According to B2GP-PLYP-D3(BJ)//ωB97X-D3(BJ), the electron-capture-induced dissociation of vapor-phase Li(OAc) into OAc and Li⁻ (remark: not checked against measurements) has a thermodynamic threshold energy at 0 K of 4.70 eV.

According to PBE0-D3(BJ)//ωB97X-D3(BJ), the gas-phase dissociative electron attachment e⁻ + IrH(CO)3 → IrH(CO)2⁻ + CO (remark: not checked against measurements) has a thermodynamic threshold energy at 0 K of 0.41 eV.

At the PBE0-D3(BJ)//ωB97X-D3(BJ) level, the gas-phase dissociative electron attachment e⁻ + Mo(PhEt)(CO)2 → Mo(CO)2⁻ + PhEt (PhEt: ethylbenzene) (remark: not checked against measurements) shows a thermodynamic threshold energy at 0 K of 1.73 eV.

At the r2SCAN-D4//ωB97X-D3(BJ) level, the gas-phase ion-pair formation e⁻ + Ga(PH3) → Ga⁻ + PH3⁺ + e⁻ (remark: not checked against measurements; an atom's spin-orbit lowering may be too small) shows a thermodynamic threshold energy at 0 K of 9.63 eV.

At the PBE0-D3(BJ)//ωB97X-D3(BJ) level, the gas-phase ion-pair formation e⁻ + InMe2(O2CH) → InMe2⁺ + O2CH⁻ + e⁻ (remark: not checked against measurements) shows a thermodynamic threshold energy at 0 K of 6.94 eV.

According to CCSD(T)//ωB97X-D3(BJ), dissociative electron ionisation of an isolated SiH3(NSi2H6) molecule giving neutral SiH2(NSi2H6), H⁺ and 2 outgoing electrons (remark: not checked against measurements) has a thermodynamic threshold energy at 0 K of 17.48 eV.

At the B2GP-PLYP-D3(BJ)//ωB97X-D3(BJ) level, dissociative electron capture by gaseous GeFCl to give GeCl + F⁻ (remark: not checked against measurements) shows a thermodynamic threshold energy at 0 K of 2.07 eV.

According to CCSD(T)//ωB97X-D3(BJ), the gas-phase dissociative electron attachment e⁻ + YH(NHMe)2 → Y(NHMe)2⁻ + H (remark: not checked against measurements) has a thermodynamic threshold energy at 0 K of 2.10 eV.